bare (100) face of TiN, reaction MoOF4 → MoOF3* + F* at a full inhibitor layer of acetylacetone (enol) (bound by Hacac → C5H7O2* + ½ H2; 3.4 per nm²), surface cell area 1.78 nm²
functional: r2SCAN+rVV10
Bader charge of the reacting Ti atom at the transition state: 2.04 e
Bader charge of the reacting Mo atom at the transition state: 2.56 e
Bader charge of the reacting F atom at the transition state: -0.76 e